Simulation summary

Ti2LiO4 [Imma] / r²SCAN+U / formation energy: -3.1 eV/atom
HfEuO3 [Imma] / r²SCAN+rVV10 / formation energy: -3.7 eV/atom
SnHfOs2 [Fm-3m] / DFT (r2SCAN) / formation energy: -0.3 eV/atom
ClO2F [P212121] / r²SCAN+rVV10 / formation energy: -0.3 eV/atom
NiCoMnAs [P4/nmm] / DFT (r2SCAN) / formation energy: -0.2 eV/atom
CuO [P6222] / DFT (r2SCAN) / formation energy: -0.7 eV/atom [experimental value: CuO (tenorite, C2/c): formation enthalpy -157.3 kJ/mol, or -0.8152 eV/atom (298 K)]
MnMgSe2 [Pna21] / r²SCAN+rVV10 / formation energy: -1.2 eV/atom
IrOF3 [Cc] / DFT (r2SCAN) / formation energy: -1.3 eV/atom
Cu2TiH [P4/nmm] / DFT (r2SCAN) / formation energy: -0.2 eV/atom
TiAlCdGdO6 [Pc] / r²SCAN+U / formation energy: -3.1 eV/atom
Ta2ZrB4 [Immm] / DFT-PBE / formation energy: -0.9 eV/atom
B20 MnSi, spin-unpolarized / DFT (r2SCAN) / formation energy: -0.2 eV/atom [experimental value: MnSi (P213): formation enthalpy -14.48 kcal/mol (298 K)]
RbAuBr2 [R-3m] / r²SCAN+rVV10 / formation energy: -1.0 eV/atom
Li4SiTe4 [I-42m] / DFT (r2SCAN) / formation energy: -0.8 eV/atom
KB2F7 [Pa-3] / DFT (r2SCAN) / formation energy: -3.1 eV/atom
ZrPt2S4 [I41/a] / DFT (r2SCAN) / formation energy: -1.0 eV/atom
CrMnSe2 [Pnnm] / DFT (r2SCAN) / formation energy: -0.8 eV/atom
RuP3 [P-1] / DFT (r2SCAN) / formation energy: -0.5 eV/atom
K2Si5S11 [P1] / r²SCAN+rVV10 / formation energy: -0.9 eV/atom
Zr3Sc [Pm-3m] / DFT-PBE / formation energy: 0.0 eV/atom
Ni6As [P63/m] / DFT-PBE / formation energy: -0.1 eV/atom
CaPt5 [P6/mmm] / r²SCAN+rVV10 / formation energy: -0.5 eV/atom
LuOI [Amm2] / r²SCAN+rVV10 / formation energy: -2.9 eV/atom
CsCeCuSe3 [Cmcm] / DFT (r2SCAN) / formation energy: -1.5 eV/atom
TcFe2MnO6 [R32] / r²SCAN+U / formation energy: -1.8 eV/atom
BaAgO2 [P4/mmm] / DFT (r2SCAN) / formation energy: -1.6 eV/atom
HfIr2Si [Cmcm] / DFT (r2SCAN) / formation energy: -1.0 eV/atom
GaZnNi2Ge [P3m1] / DFT (r2SCAN) / formation energy: -0.3 eV/atom
TaW2Mo3P2 [C2], no spin / DFT (r2SCAN) / formation energy: -0.4 eV/atom
ReTl2Cl6 [Fm-3m] / r²SCAN+rVV10 / formation energy: -1.2 eV/atom
sylvanite (AuAgTe4) / DFT (r2SCAN) / formation energy: -0.1 eV/atom
MoTaTiB7 [R-3m] / DFT (r2SCAN) / formation energy: -0.7 eV/atom